With LDA, we obtain for trigonal ZrSeTe (P$\bar{3}$m1, #164) a mean atomic volume of 26.3 Å3/atom. With HSE06, we obtain for rhombohedral ScGaO$_{3}$ (R3c, #161) a theoretical smallest direct gap of 5.736 eV. With PBE, we obtain for a neutral Pt vacancy in PtNiSi2 (Pmn21) (32-atom cell, from the pure elements) a formation enthalpy of 2.04 eV. With PBE+D3(BJ), we obtain for rhombohedral Hg$_{2}$AsI (R3m, #160) (remark: without LO-TO splitting) a highest phonon wavenumber at q = 0 (without LO–TO splitting) of 189 cm^-1. Calculations on rhombohedral YInAl$_{2}$O$_{6}$ (R32, #155) with PBE yield a theoretical electronic band gap of 2.38 eV. With vdW-DF2, we obtain for a (110) slab of BC8 Sn (film thickness: 8.4 Å, termination: H) a CBM depth below vacuum of 4.71 eV. With PBE+D3(BJ), we obtain for substitutional Bi on the Sn site (site 3 of 3) in monoclinic HfSn$_{3}$S$_{8}$ (Cm, #8) (1/6 substitution) (remark: doubtful: it relaxed to a cell whose proportions differ from the given one's by over 8%) a substitution energy of 1.31 eV. Calculations on the (101) surface of theta-Al2Cu (I4/mcm) (7.5 Å film) with PET-MAD-S 1.6 (machine-learned potential) yield a surface energy γ of 1.24 J m-2. Calculations on a neutral C-on-Si antisite (site 1 of 2) in trigonal WSiC$_{2}$ (P3m1, #156) (32-atom supercell, referenced to the pure elements) with PBE yield a formation enthalpy of 3.22 eV. Calculations on a (110) slab of orthorhombic Sn$_{2}$S$_{3}$Se (Imm2, #44) (15.7 Å thick film) with PBEsol yield a surface energy γ of 0.36 J m-2. Calculations on the (11-20) surface of Cs2O (R-3m) (4.3 Å film) with r2SCAN (remark: doubtful: it includes the strain energy of another functional's geometry) yield a surface energy γ of 0.14 J m-2. Calculations on WMoN2 (P3m1) with SevenNet-0 (machine-learned potential) yield a lowest ω$_{opt}$(Γ) (< 0 if imaginary) of 35.22 cm^-1.